First-principles data

Formula & Symmetry & Case & Theory & Remark & Result \\
\hline
CBrN & R3m & in the CIN lattice & DFT-LDA & - & modulus of rigidity (Hill average) 3.09 GPa; E_VRH 7.25 GPa; c11 2.39 GPa; c12 0.46 GPa; c13 -1.02 GPa \\
CoCu7 & P2/m & - & PET-OMat-S (machine-learned potential) & - & modulus of rigidity (Hill average) 54.77 GPa; E_VRH 146.4 GPa; Poisson's ratio (Voigt–Reuss–Hill average) 0.336; isotropic aggregate V_P 4.978 km/s; transverse elastic wave velocity in the polycrystal 2.472 km/s; θ_D^el 364.2 K \\
Fe2Co3Pd4 & C2/m & - & SevenNet-0 (machine-learned potential) & doubtful: it relaxed to a cell whose proportions differ from the given one's by over 8% & modulus of rigidity (Hill average) 41.04 GPa; E_VRH 113.0 GPa; Poisson's ratio (Voigt–Reuss–Hill average) 0.377; isotropic aggregate V_P 4.589 km/s; transverse elastic wave velocity in the polycrystal 2.040 km/s; θ_D^el 288.8 K \\
Ni6AgCu & C2/m & - & SevenNet-0 (machine-learned potential) & - & modulus of rigidity (Hill average) 51.11 GPa; E_VRH 139.9 GPa; Poisson's ratio (Voigt–Reuss–Hill average) 0.368; isotropic aggregate V_P 5.161 km/s; transverse elastic wave velocity in the polycrystal 2.355 km/s; θ_D^el 347.2 K \\
SrSbO3 & C2/m & - & MACE-MPA-0 (machine-learned potential) & - & modulus of rigidity (Hill average) 32.15 GPa; E_VRH 88.14 GPa; Poisson's ratio (Voigt–Reuss–Hill average) 0.371; isotropic aggregate V_P 5.213 km/s; transverse elastic wave velocity in the polycrystal 2.363 km/s; θ_D^el 322.7 K \\
Ag2FeCuP2O8 & P-4 & - & GGA-PBEsol & - & modulus of rigidity (Hill average) 10.06 GPa; E_VRH 28.54 GPa; c11 133.5 GPa; c12 127.1 GPa; c13 61.62 GPa; c33 38.74 GPa \\
YbCd2P2 & P-3m1 & - & MACE-MPA-0 (machine-learned potential) & - & modulus of rigidity (Hill average) 34.61 GPa; E_VRH 87.61 GPa; c11 119.7 GPa; c12 49.86 GPa; c13 34.98 GPa; c33 90.86 GPa \\
ZnSb2O6 & P-31m & - & PET-OMat-S (machine-learned potential) & - & modulus of rigidity (Hill average) 48.70 GPa; E_VRH 128.5 GPa; c11 263.0 GPa; c12 128.0 GPa; c13 56.38 GPa; c33 142.8 GPa \\
BeHgZn3Se5 & C2 & 50% unlike-species pairs, C2 ordering & PET-OMat-S (machine-learned potential) & - & modulus of rigidity (Hill average) 26.11 GPa; E_VRH 67.69 GPa; maximum zone-centre vibrational frequency of the computational cell 474.5 1/cm; energy difference ΔE with respect to the Imm2 arrangement having 40% dissimilar-atom pairs 0.369 meV per atom; Poisson's ratio (Voigt–Reuss–Hill average) 0.296; isotropic aggregate V_P 3.994 km/s \\
Mg2PtGaO6 & R3 & - & SevenNet-l3i5 (machine-learned potential) & - & modulus of rigidity (Hill average) 59.04 GPa; E_VRH 157.2 GPa; c11 248.4 GPa; c12 121.8 GPa; c13 110.2 GPa; c33 223.7 GPa \\
Lu3Sb2Te & P63/mmc & - & PET-MAD-S 1.6 (machine-learned potential) & - & modulus of rigidity (Hill average) 42.21 GPa; E_VRH 104.5 GPa; c11 110.8 GPa; c12 38.46 GPa; c13 47.46 GPa; c33 109.6 GPa \\
Cu3VSe2Te2 & R3m & - & MACE-MPA-0 (machine-learned potential) & - & modulus of rigidity (Hill average) 19.27 GPa; E_VRH 46.98 GPa; maximum zone-centre vibrational frequency of the computational cell 321.3 1/cm; energy relative to the Cmm2 ordering 4.672 meV per atom; Poisson's ratio (Voigt–Reuss–Hill average) 0.219; isotropic aggregate V_P 3.110 km/s \\